Computed values

According to r²SCAN, a V_O centre in the near-interface region of the SiO2/4H-SiC(11-20) system (site in the amorphous SiO2 film, 4.0 Å off interface 2, CN = 2 (Si)) (remark: one site in one model; a metastable level in HSE06; not converged with the cell's size; the same calculation in HSE06 missed its lab check) has a trap energy E_T − E_V for the +2/+1 transition, with E_V of 4H-SiC of 0.60 eV.